Simulation summary

At the r2SCAN level, the (0001) surface of SrCa2LaAu4 (R-3m) (ending in half a plane of Au over Ca) shows a vacuum work function of 2.92 eV. At the HSE06 level, the (010) facet of BaCu4S3 (Cmcm, No. 63) (Ba-terminated, with 2 S beneath, from the bulk band edges) shows an electron affinity (EA) of 2.19 eV. According to r²SCAN with HSE06 band edges, a Cl-for-O substitution in Y(SeO3)F (P21/m, No. 11) (Wyckoff 2e, fractional coordinates (0.08, 0.25, 0.48), defect formation energy minimized over allowed chemical potentials) has a formation energy ΔEf with the Fermi level at the center of the bandgap of 1.82 eV. According to HSE06, the (0001) facet of Na2GeTeO6 (P-31c, No. 163) (Na-terminated, with 3 O beneath, from the bulk band edges) has an ionisation energy of 6.00 eV. According to r2SCAN, the (100) facet of LaRh2ZnSi (P4/nmm, No. 129) (LaRh2ZnSi-terminated, with LaRh2ZnSi beneath) has a surface formation energy of 1.50 J/m^2. At the r²SCAN with HSE06 band edges level, an Y-for-Ca substitution in anhydrite (calcium sulphate) (at the allowed chemical potentials that minimize its formation energy) shows a formation energy ΔEf with the Fermi level at the center of the bandgap of 0.64 eV. At the r²SCAN+U+rVV10 level, Cd2MnBr6 (P-31m) shows a calculated bandgap of 3.21 eV. According to HSE06, the (100) facet of Na6Be8O11 (P-1, No. 2) (terminated by 2 Be, with Be beneath, from the bulk band edges) has an ionisation energy of 5.96 eV. According to r2SCAN, the (101) facet of zircon-type holmium vanadate (Ho-terminated, with 2 O beneath, from the bulk band edges) (remark: 4f levels left out) has an electron affinity (EA) of 2.78 eV. At the r²SCAN with HSE06 band edges level, the Ca vacancy in calcium metagermanate perovskite (Pnma, No. 62) shows a (2+/-) transition level above the valence band of 0.94 eV, a (2+/-) transition level below the conduction band of 2.94 eV, a (-/2-) double acceptor level above the valence band of 1.32 eV and a (-/2-) double acceptor level below the conduction band of 2.56 eV. According to r2SCAN, the (01-12) surface of CaBi2PdO6 (R3) (ending in O over O and 2 Bi, from the bulk band edges) has an ionisation energy of 4.86 eV. According to r2SCAN, the (001) facet of Eu2Cu(SO4)2(TeO3)2 (P-1, No. 2) (terminated by half a plane of Cu, with O beneath) has a surface formation energy of 0.58 J/m^2.